At the LAK on r2SCAN geometries level, an In atom (with a share of the trapped electrons; neighbours O at 2.18, 2.19, 2.24 and 2.33 Å; nearest metal In at 3.14 Å; 2.86 Å from the defect) at interstitial H (charge -1; as a hydroxyl; nearest metals Zn at 2.3 Å, In at 2.5 Å, In at 2.7 Å, In at 2.8 Å and In at 2.9 Å) in amorphous In-Zn-O with In:Zn = 2:1 (remark: such values missed their lab check, which had only other elements; a learned potential made the glass; it may ionize in a larger cell; metals trap two of the electrons, and in HSE06 such forms are almost never as stable as charge +1) shows a ¹¹⁵In C_Q of 295 MHz and a quadrupole asymmetry parameter η of 0.65. At the HSE06 on r2SCAN geometries level, an In atom (bonded to 5 O; 3.85 Å from the defect) at an O vacancy (charge +2; the missing O was bonded to 1 In and 2 Ga; nearest metals Ga at 2.6 Å, In at 2.7 Å, In at 2.9 Å, Ga at 2.9 Å and Ga at 3.5 Å) in amorphous In-Ga-O with In:Ga = 2:1 (remark: such values missed their lab check, which had only other elements; a learned potential made the glass; includes a lasting rearrangement of the glass) shows a ¹¹⁵In C_Q of 118 MHz. According to HSE06 on r2SCAN geometries, an In atom (bonded to 4 O; to 5 O without the defect; 2.17 Å from the defect) at an O vacancy with one H 2.3 Å away (charge -1; as H on metal; the missing O was bonded to 4 In; the metals nearest to the vacant site are Ga at 1.6 Å, In at 2.2 Å, In at 2.3 Å, In at 2.6 Å and In at 3.7 Å) in amorphous In-Ga-O with In:Ga = 3:1 (remark: such values missed their lab check, which had only other elements; a learned potential made the glass; it may ionize in a larger cell; metals trap two of the electrons, and in HSE06 such forms are almost never as stable as charge +1) has a ¹¹⁵In C_Q of 345 MHz. At the LAK on r2SCAN geometries level, an In atom (bonded to 6 O at 2.11 to 2.34 Å) in amorphous In-Zn-O with In:Zn = 1:1 (non-defective cell, melt-quench realization 5) (remark: such values missed their lab check, which had only other elements; a learned potential made the glass) shows a ¹¹⁵In C_Q of -81 MHz. According to LAK on r2SCAN geometries, an In atom (bonded to 6 O and 1 H; to 6 O without the defect; 2.37 Å from the defect) at an O vacancy holding one H (charge -1; as H on metal; the missing O was bonded to 2 In and 1 Ga; nearest metals Ga at 1.7 Å, In at 1.8 Å, In at 2.2 Å, Ga at 3.1 Å and Ga at 3.4 Å) in amorphous In-Ga-Zn oxide (In:Ga:Zn = 3:2:1) (remark: such values missed their lab check, which had only other elements; a learned potential made the glass; it may ionize in a larger cell; metals trap two of the electrons, and in HSE06 such forms are almost never as stable as charge +1) has a ¹¹⁵In C_Q of -297 MHz. At the DFT-r2SCAN level, an In atom (bonded to 5 O; 3.69 Å from the defect) at an O vacancy holding one H (charge +1; as H on metal; the missing O was bonded to 3 In; nearest metals In at 1.9 Å, In at 2.0 Å, In at 2.1 Å, In at 3.6 Å and In at 3.7 Å) in amorphous In-Zn-O with In:Zn = 5:1 (remark: such values missed their lab check, which had only other elements; a learned potential made the glass) shows a ¹¹⁵In C_Q of 235 MHz and a quadrupole asymmetry parameter η of 0.33. According to HSE06 on r2SCAN geometries, an In atom (bonded to 5 O; 3.90 Å from the defect) at an O vacancy with one H 2.6 Å away (charge -1; as H on metal; the missing O was bonded to 2 In and 1 Ga; the metals nearest to the vacant site are Ga at 1.6 Å, In at 1.9 Å, In at 2.0 Å, Ga at 3.6 Å and In at 3.7 Å) in amorphous In-Ga-O with In:Ga = 1:1 (remark: such values missed their lab check, which had only other elements; a learned potential made the glass; metals trap two of the electrons, and in HSE06 such forms are almost never as stable as charge +1) has a ¹¹⁵In C_Q of -165 MHz. At the DFT-r2SCAN level, an In atom (bonded to 5 O; 2.69 Å from the defect) at an O vacancy holding two H (charge +2; as one H on metal and a hydroxyl; the missing O was bonded to 2 In and 1 Ga; nearest metals Ga at 1.7 Å, In at 2.3 Å, In at 2.9 Å, In at 3.3 Å and Zn at 3.4 Å) in amorphous In-Ga-Zn-O (In:Ga:Zn = 3:1:1) (remark: such values missed their lab check, which had only other elements; a learned potential made the glass; includes a lasting rearrangement of the glass) shows a ¹¹⁵In C_Q of -111 MHz and a quadrupole asymmetry parameter η of 0.52. According to LAK on r2SCAN geometries, an In atom (bonded to 5 O; 3.49 Å from the defect) at interstitial H (charge +1; as a hydroxyl; nearest metals In at 2.6 Å, In at 2.7 Å, In at 3.1 Å, In at 3.3 Å and In at 3.4 Å) in In2O3 in the amorphous phase (remark: such values missed their lab check, which had only other elements; a learned potential made the glass; includes a lasting rearrangement of the glass) has a ¹¹⁵In C_Q of 251 MHz. At the DFT-r2SCAN level, an In atom (neighbours O at 2.16, 2.19, 2.19 and 2.20 Å; H at 1.82 Å; nearest metal Ga at 3.37 Å; 1.82 Å from the defect) at interstitial H (charge -1; as H on metal; nearest metals In at 1.8 Å, Zn at 2.2 Å, In at 2.8 Å, In at 3.2 Å and In at 3.2 Å) in amorphous In-Ga-Zn oxide (In:Ga:Zn = 10:1:1) (remark: such values missed their lab check, which had only other elements; a learned potential made the glass; usually not the lowest form at this charge; includes a lasting rearrangement of the glass; the sign means little, as η is near 1) shows a ¹¹⁵In C_Q of -265 MHz and a quadrupole asymmetry parameter η of 0.91. According to DFT-r2SCAN, an In atom (bonded to 5 O; to 4 O without the defect; 3.17 Å from the defect) at interstitial H (charge -1; as H on metal; nearest metals Ga at 1.7 Å, Zn at 1.8 Å, Ga at 2.7 Å, Ga at 3.1 Å and In at 3.2 Å) in amorphous In-Ga-Zn-O (In:Ga:Zn = 2:3:1) (remark: such values missed their lab check, which had only other elements; a learned potential made the glass; usually not the lowest form at this charge) has a ¹¹⁵In C_Q of -338 MHz and a quadrupole asymmetry parameter η of 0.19. According to r2SCAN with semicore states, an In atom (bonded to 6 O at 2.10 to 2.33 Å) in amorphous In-Zn-O with In:Zn = 1:2 (non-defective cell, melt-quench realization 7) (remark: such values missed their lab check, which had only other elements; a learned potential made the glass) has a ¹¹⁵In C_Q of 244 MHz. At the HSE06 on r2SCAN geometries level, an In atom (neighbours O at 2.04, 2.09, 2.30 and 2.37 Å; H at 1.73 Å; nearest metal In at 3.34 Å; 1.73 Å from the defect) at an O vacancy holding two H (charge 0; as two H on metals; the missing O was bonded to 3 In; nearest metals In at 1.9 Å, In at 2.1 Å, In at 2.3 Å, In at 3.1 Å and Ga at 3.4 Å) in amorphous In-Ga-Zn-O (In:Ga:Zn = 2:1:1) (remark: such values missed their lab check, which had only other elements; a learned potential made the glass) shows a ¹¹⁵In C_Q of -398 MHz and a quadrupole asymmetry parameter η of 0.85. According to LAK on r2SCAN geometries, an In atom (bonded to 5 O; 3.10 Å from the defect) at interstitial H (charge -1; as a hydroxyl; nearest metals Zn at 2.4 Å, In at 2.7 Å, In at 3.1 Å, Ga at 3.1 Å and Ga at 3.2 Å) in amorphous In-Ga-Zn-O (In:Ga:Zn = 4:1:1) (remark: such values missed their lab check, which had only other elements; a learned potential made the glass; it may ionize in a larger cell; metals trap two of the electrons, and in HSE06 such forms are almost never as stable as charge +1; includes a lasting rearrangement of the glass) has a ¹¹⁵In C_Q of -85 MHz. At the r2SCAN with semicore states level, an In atom (bonded to 6 O at 2.10 to 2.37 Å) in amorphous In-Ga-Zn-O (In:Ga:Zn = 5:1:6) (non-defective cell, melt-quench realization 5) (remark: such values missed their lab check, which had only other elements; a learned potential made the glass) shows a ¹¹⁵In C_Q of -145 MHz.